{"formula": "alpha-Al2O3", "sg": "R-3c", "case": "Ca on Al's site next to a vacancy of O, in its lowest form at each charge", "xc": "HSE06", "remark": "the supercell may bias an open shell's anisotropy; not checked against measurements", "ε(0/-1) − E_VBM at ΔV/V = -1.5% (hydrostatic) [eV]": 4.968, "ε(0/-1) − E_VBM at ΔV/V = +1.5% (hydrostatic) [eV]": 4.931, "(0/-1) charge transition level above the VBM at -2% biaxial strain in the (001) plane [eV]": 4.954, "(0/-1) charge transition level above the VBM at +2% biaxial strain in the (001) plane [eV]": 4.752, "defect level E(0/-1) − E_v in the most stable orientation, uniaxially stressed along [100] to -1% strain [eV]": 4.969, "defect level E(0/-1) − E_v in the most stable orientation, uniaxially stressed along [100] to +1% strain [eV]": 4.930}
{"formula": "Pca2₁ Hf0.5Zr0.5O2 with 12.5% Gd on cation sites, compensated by vacancies on 3.12% of O sites", "case": "(111) film, ε_xx = ε_yy = -2%, single SQS cell (Hf14Zr14Gd4O62)", "xc": "HSE06 on r²SCAN+rVV10 geometries", "remark": "not checked against measurements; 4f levels left out", "calculated band gap E_g (counting any defect levels) [eV]": 5.32}
{"formula": "a free-standing (100) film of 6 cation layers cut from antipolar orthorhombic (Pbca) Hf0.5Zr0.5O2", "case": "indexed on a 10.0 × 5.2 × 5.1 Å cell, Hf and Zr in alternate planes, with 1 × (3 O replaced by 2 N) on each face per 27 Å² cell", "xc": "one-shot HSE06 on r²SCAN+rVV10 orbitals and geometries", "remark": "not checked against measurements; the bare film is only metastable", "reaction energy ΔE of the bare slab with NH3, giving off H2O, per 3 O removed and 2 N incorporated (ΔE < 0 favourable) [eV]": 4.572, "ionisation energy minus that of the adsorbate-free film (taken from the bulk valence band edge, mean of both sides) [eV]": -1.01}
{"formula": "bare m-HfO2(001) surface", "case": "surface O atom (bonded to 2 Hf, and to Zr of the adsorbate; 0.2 Å above the adsorbate-free surface's top heavy atom) beside intact adsorbed ZrCl4, coverage 0.95 × 10¹⁴ cm⁻²", "xc": "r²SCAN ΔSCF on r²SCAN+rVV10 geometries", "remark": "its lab check passed, but had no case like this; the surface is metastable, as it has a lower form; partly dissociated, with a bond stretched by over 18%; a bond of the surface opens", "O 1s core ionization energy (relative to the vacuum level of the surface with no adsorbate, calibrated using one experimental peak) [eV]": 536.09, "binding energy offset of the oxygen 1s photoemission peak from the substrate's own peak [eV]": 0.05, "O 1s CLS in the initial-state approximation, relative to the substrate peak [eV]": -0.01, "screening component of the substrate-referenced oxygen 1s binding-energy shift [eV]": 0.06}
{"formula": "elementary step Si2Cl6* → SiCl2SiCl3* + Cl* on the Ni/Si-terminated NiSi(111) surface precovered by 0.6 iPr-dad nm⁻²", "case": "1.54 nm² cell, iPr-dad: 1,4-diisopropyl-1,4-diazabutadiene", "xc": "RPBE//rev-vdW-DF2", "remark": "the clean surface's cell may differ in width", "TS energy shift, covered minus clean surface, gas-referenced [eV]": 0.20}
{"formula": "amorphous In-Ga-Zn oxide (In:Ga:Zn = 5:1:6)", "case": "O atom (neighbours Zn at 1.88 Å (which has 3 O), Zn at 1.95 Å (5 O), Zn at 2.03 Å (4 O), In at 2.18 Å (5 O)), defect-free, quenched sample 5, 1 eV broadening, energy scale calibrated to ZnO's measured peak", "xc": "LAK with a full core hole on r²SCAN geometries", "remark": "not checked against measurements; a learned potential made the glass", "X-ray absorption cross-section σ at O K-edge peak 1 of 5 [Mb]": 0.61, "O K-edge XAS peak cross-section (peak 2 of 5) [Mb]": 0.88, "O K-edge absorption cross section at the 3rd of 5 peaks [Mb]": 0.84, "O K-edge absorption cross section at the 4th of 5 peaks [Mb]": 0.46, "O K-edge absorption cross section at the 5th of 5 peaks [Mb]": 0.41}
{"formula": "NbOI2-type NbOClBr monolayer, Cl/Br bridge-ordered, metals dimerized across Cl", "case": "PE phase, fixed FE cell", "xc": "HSE06 on r²SCAN+rVV10 geometries", "remark": "not checked against measurements", "energy referenced to the polar configuration [meV per 8-atom cell]": 71.16}
{"formula": "Sb adatom on bare MgO(100)", "case": "adsorption only, no surface reaction", "xc": "HSE06+D3(BJ)//r²SCAN+rVV10", "remark": "the same calculation in r2SCAN+rVV10 missed its lab check", "atomic binding energy to the surface, referenced to the atom in vacuum (positive if bound) [eV]": 0.89}
{"formula": "amorphous Ga-Zn mixed oxide with a molar Ga-to-Zn ratio of 1:2", "case": "Zn atom (bonded to 4 O; 3.70 Å from the defect) at an O vacancy with one H 2.1 Å away (charge +1; as H on metal; the missing O was bonded to 3 Ga; the metals nearest to the vacant site are Ga at 1.9 Å, Ga at 2.2 Å, Ga at 2.4 Å, Zn at 2.6 Å and Zn at 2.7 Å)", "xc": "LAK on r²SCAN geometries", "remark": "such values missed their lab check; a learned potential made the glass", "C_Q(⁶⁷Zn) [MHz]": 18.8}
{"formula": "amorphous 2:1:2 indium-gallium-zinc oxide", "case": "Ga atom (with a share of the trapped electrons; neighbours O at 1.85, 1.85 and 1.91 Å; nearest metal Zn at 2.72 Å; 1.6 Å from the defect) at an O vacancy (charge 0; the missing O was bonded to 1 In, 1 Ga and 1 Zn; nearest metals Ga at 1.6 Å, In at 1.6 Å, Zn at 2.0 Å, In at 3.3 Å and Zn at 3.4 Å)", "xc": "HSE06 ΔSCF on r²SCAN geometries", "remark": "not checked against measurements; a learned potential made the glass", "core-electron binding energy shift ΔCEBE of Ga 2p from the Ga mean in the defect-free film [eV]": -0.06}
{"formula": "amorphous 2:1:1 indium-gallium-zinc oxide", "case": "O atom (bonded to 3 In and 1 Zn; 3.08 Å from the defect) at interstitial H (charge -1; as H on metal; nearest metals In at 1.8 Å, In at 2.7 Å, Zn at 2.8 Å, Zn at 2.9 Å and Zn at 3.5 Å)", "xc": "HSE06 on r²SCAN geometries", "remark": "such values missed their lab check; a learned potential made the glass; usually not the lowest form at this charge", "nuclear quadrupole coupling constant C_Q of ¹⁷O [MHz]": -1.48}
{"formula": "additional Cl atom in a-Ta4N", "case": "one model cell, minimum-energy site, neighbouring Ta atoms at 2.47, 2.54, 2.64, 2.64 and 2.70 Å", "xc": "r2SCAN", "remark": "a most stable site has a host atom moved to another place, and a lower one may have been missed; a learned potential made the glass", "Bader charge on Cl [e]": -0.87, "approximate partial volume of Cl [Å^3]": 12.2, "maximum atomic displacement in the host (occurring for Ta) [angstrom]": 1.74}
{"formula": "pristine (0001) facet of β-phase Si3N4", "case": "C atom (bonded to 3 H and C; one of 4 alike) of intact adsorbed Hf(NEtMe)4, coverage 0.67 × 10¹⁴ cm⁻²", "xc": "PBEsol ΔSCF on r²SCAN+rVV10 geometries", "remark": "its lab check passed, but had no case like this; the surface is metastable, as it has a lower form; partly dissociated, with a bond stretched by over 18%", "C 1s core ionization energy (relative to the vacuum level of the surface with no adsorbate, calibrated using one experimental peak) [eV]": 290.44}
{"formula": "P-4m2 phase of GaAlAs2 with beryllium substituted for 6.25% of its gallium atoms (6.8×10²⁰ dopants per cm³)", "case": "atomically ordered alloy, neutral dopants on a regular lattice, r2SCAN cell of the dopant-free crystal, SOC off", "xc": "TASK on r²SCAN geometries", "remark": "the same calculation in HSE06 missed its lab check", "calculated energy gap change of the dopant-free host with an equal number of holes in a homogeneous neutralizing background [eV]": 0.015, "optical mass of the pristine host at the same hole density with compensating jellium [m_e]": 0.481, "unscreened plasma energy of the undoped host at the same hole concentration with a jellium background [eV]": 1.40}
{"formula": "N diffusion along the coincidence interface of Ru(0001) with Si-terminated 3C-SiC(111)", "case": "coincidence-site match of 4:3 surface cells, θ = 30°, SiC strain 1.4%, 1.4%", "xc": "r2SCAN", "remark": "this method missed its lab check; an idealized interface", "sum of migration energy along [2-1-10] and any defect formation energy [eV]": 1.87, "sum of migration energy along [01-10] and any defect formation energy [eV]": 1.87, "activation energy in the easiest direction minus the bulk value [eV]": 0.87, "minimum Q_gb plus segregation energy, relative to lattice diffusion [eV]": -1.06}
{"formula": "reaction SiH(SiH3)(OH)-SiH3 + NH2O⁻ (Si-Si cleavage, aqueous, Si cluster model)", "case": "plus 3 explicit H2O, etchant conc. 1 M, proceeding associatively", "xc": "PBE0-D3(BJ)/SMD//B3LYP-D4", "remark": "this method missed its lab check; the change with temperature is unreliable", "log10(k_Eyring/s⁻¹) per bond at 80 °C with 1 mol/L etchant": 6.6}
{"formula": "vapor-phase conversion of TiHI3 and AlH3 into TiH2I2 and AlH2I by exchange of ligands", "xc": "PW6B95-D3(BJ)//ωB97X-D3(BJ)", "remark": "not checked against measurements", "enthalpy of reaction at 298 K [kJ mol⁻¹]": 43.3}
{"formula": "AlH3 adsorbate on Al/Cu-terminated θ-phase CuAl2(101)", "xc": "detailed balance with unit sticking on optB88-vdW//rev-vdW-DF2", "remark": "the same calculation in rev-vdW-DF2 missed its lab check on binding energies", "log₁₀ of the desorption rate coefficient in s⁻¹ at 200 °C": 0.7, "log₁₀ of the desorption rate coefficient in s⁻¹ at 300 °C": 3.4, "log₁₀ of the desorption rate coefficient in s⁻¹ at 400 °C": 5.3}
{"formula": "ZrO2:(Y,Nb) in the polar Pca2₁ phase, on 6.25% and 6.25% of cation sites respectively", "case": "uniform cation-plane-crossing switching path through Pbcm (oxygen crosses), (001) film, ε_biax = +2%, one quasirandom Zr28Y2Nb2O64 cell", "xc": "r²SCAN+rVV10", "average anion displacement during polarization switching, measured against the cations [angstrom]": 0.749, "effective charge of an anion over its travel [e]": -2.07}
{"formula": "amorphous Ga-Zn mixed oxide with a molar Ga-to-Zn ratio of 5:1", "case": "Ga atom (bonded to 4 O; 2.73 Å from the defect) at an O vacancy with one H 3.9 Å away (charge +1; as H on metal; the missing O was bonded to 3 Ga; the metals nearest to the vacant site are Ga at 1.8 Å, Ga at 2.1 Å, Ga at 2.4 Å, Ga at 2.9 Å and Ga at 3.2 Å)", "xc": "r2SCAN", "remark": "such values missed their lab check; a learned potential made the glass; the sign means little, as η is near 1", "⁷¹Ga quadrupole coupling constant (C_Q) [MHz]": 13.3, "asymmetry parameter of the nuclear quadrupole interaction": 0.97}
{"formula": "amorphous Ga-Zn mixed oxide with a molar Ga-to-Zn ratio of 1:1", "case": "Zn atom (neighbours O at 1.91, 1.94, 1.98 and 2.14 Å; nearest metal Ga at 2.76 Å; 2.2 Å from the defect) at interstitial H (charge +1; as a hydroxyl; nearest metals Zn at 2.2 Å, Zn at 2.5 Å, Ga at 2.7 Å, Zn at 2.7 Å and Ga at 2.8 Å)", "xc": "LAK ΔSCF on r²SCAN geometries", "remark": "not checked against measurements; a learned potential made the glass; includes a lasting rearrangement of the glass; without the cell's charged background, about 0.2 eV higher per unit of positive charge", "core-electron binding energy shift ΔCEBE of Zn 2p from the Zn mean in the defect-free film [eV]": 0.25}
{"formula": "Cl_O in amorphous In-Ga-Zn-O (In:Ga:Zn = 1:1:2)", "case": "O site with nearest neighbors before doping at 1.93, 2.01, 2.11 Å (Zn) and 2.08 Å (In), E_C − E_F = 0, energies referred to ½Cl2 and ½O2", "xc": "r2SCAN", "remark": "a learned potential made the glass; not checked against measurements; one site in one model; includes a lasting rearrangement of the glass", "defect formation energy E^f[X^q] for q = +1 [eV]": 0.78}
{"formula": "reaction Ta(CH3C(CH2)(CH3)N)(N(CH3)2)3* → Ta(N(CH3)2)3* + CH3C(CH2)(CH3)N* on N-terminated ε-TaN(10-11)", "xc": "RPBE//rev-vdW-DF2", "remark": "this method puts whole depositions too far uphill", "ΔE_r (each adsorbed species calculated separately) [eV]": -1.09}
{"formula": "Au", "sg": "Fm-3m", "case": "Au vacancy at the coherent twin boundary on (111)", "xc": "r²SCAN (VASP)", "relaxation volume far from the fault [Å^3]": -6.7}
{"formula": "HfO2/SiO2 (IL)/Si(001)", "case": "Si atom (bonded to 4 O at 1.61 to 1.64 Å; bonded to the added O; 2.6 Å into the amorphous SiO2 from the Si/SiO2 interface at the channel's upper face) at interstitial O (charge 0; 1.4 Å into the amorphous SiO2 from the Si/SiO2 interface at the channel's upper face) in a stack", "xc": "r²SCAN ΔSCF on HSE06 geometries", "remark": "atoms' shifts narrowly missed their lab check; one small model of the interface; atoms move off their sites; the frozen core made Si's shifts 12% too large in test molecules; includes this model's interface dipole", "ΔE_B(Si 2p) referenced to the mean E_B inside the Si without the defect [eV]": 4.10}
{"formula": "shorted metal-ferroelectric-metal structure of Pca2_1 Hf0.5Zr0.5O2(001) with Mo(110) as top and bottom electrodes", "case": "8 cation planes thick, ordered alloy, bcc Mo strained to fit the film, abrupt single-domain model, polarization counted from cubic fluorite, with 1/2 N added for each outermost cation at its top interface, at the bottom electrode", "xc": "RPBE on r²SCAN+rVV10 geometries", "remark": "the same calculation in r2SCAN+rVV10 missed its lab check; includes any change in the interface's bonding", "switching-induced shift of the electron injection barrier (P away from minus toward the electrode) [eV]": -0.04}
{"formula": "YAG (Al5Y3O12)", "sg": "Ia-3d, no. 230", "case": "Ag-for-Al substitution, substitutional site 16a, coordination number 6 with O ligands, mean bond length at the site 1.92 Å", "xc": "DD-RSH-CAM", "remark": "less sure for a partly filled d or f shell; the host's gap may be too wide", "ε(+1/+2) − E_v [eV]": 1.49, "E_c − ε(+1/+2) [eV]": 6.58, "ε(0/+1) − E_v [eV]": 1.96, "E_c − ε(0/+1) [eV]": 6.12, "ε(-1/0) − E_v [eV]": 3.47, "E_c − ε(-1/0) [eV]": 4.61}
{"formula": "the aqueous cleavage of the Si-O bond of Si(OSiH3)(CH3)2-OSiH3 (a cluster model of a low-k organosilicate) by F⁻", "case": "3 further explicit waters, etchant at 1 mol/L, associative path", "xc": "r²SCAN-D4/SMD//B3LYP-D4", "remark": "this method missed its lab check", "Gibbs free energy of the reactant complex relative to the separated reactants at 25 °C [kJ mol⁻¹]": 36.4, "ΔG of the adduct intermediate with respect to the separate reactants at 25 °C [kJ mol⁻¹]": 64.7, "ΔG‡(TS2) with respect to the separated reactants for Si–O bond scission at 25 °C [kJ mol⁻¹]": 78.7, "relative free energy of the product complex (PC) at 25 °C, with the sum of the isolated reactants set to zero [kJ mol⁻¹]": 51.1}
{"formula": "Σ51 (117)[1-10] symmetric tilt grain boundary in fcc Cu", "case": "tension ⊥ GB, T = 0 K, fixed lateral cell, 48-site bicrystal, min. width 2.5 Å, GB–GB distance 12 Å, E_cut 450 eV, ε vs. clean bicrystal length, tension > 0", "xc": "RPBE", "normal stress at 16.5% strain [GPa]": 13.1}
{"formula": "4H-SiC", "sg": "P63mc, no. 186", "case": "pair made of a Si-on-C antisite and H at an interstitial site, at the k site of the C sublattice, magnetization 1 μB (charge state 0) and 0 μB (charge state -1), metastable geometry in charge state 0", "xc": "HISS", "remark": "one charge is never the lowest (negative U); such barriers missed their lab check, and real ones can be far lower", "classical electron-capture energy barrier from the crossing of the configuration-coordinate curves, initial charge 0 [eV]": 1.32, "non-radiative electron-capture barrier by Marcus theory, starting from charge state 0 [eV]": 1.55, "non-radiative hole-capture barrier by Marcus theory, starting from charge state -1 [eV]": 1.16}
{"formula": "monoclinic ZrO2(-111) hydroxylated to 4.5 bridged OH groups/nm²", "case": "C atom (in C3H9NOZr; bonded to 3 H and C) of the adsorbed product of the step (O)2Zr(NEtMe)2* + H2O → (O)2Zr(NEtMe)(OH)* + HNEtMe (earlier: Zr(NEtMe)4 binds at O-H and loses NEtMe as HNEtMe, then the grafted group loses NEtMe as HNEtMe to another O-H), coverage 0.75 × 10¹⁴ cm⁻²", "xc": "r²SCAN+rVV10", "remark": "the product may have lower forms", "min. C-H bond distance [angstrom]": 1.09, "longest C-H bond distance [angstrom]": 1.10, "bond distance R(C–C) [angstrom]": 1.52, "perpendicular height above the outermost heavy atom of the adsorbate-free substrate [angstrom]": 2.5}
{"formula": "Rh(111) surface step H2O2(a) → OOH(a) + H(a) (1.9 MeCp/nm² preadsorbed)", "case": "lateral cell area: 1.57 nm²", "xc": "harmonic transition-state theory on r²SCAN+rVV10//rev-vdW-DF2", "remark": "the same calculation in rev-vdW-DF2 missed its lab check on clean surfaces' barriers; any barrier to entering the layer is left out; the slab's lower magnetic state isn't used", "log10(reaction probability per collision from the gas) at 300 °C, site blocking by the layer ignored": 0.0}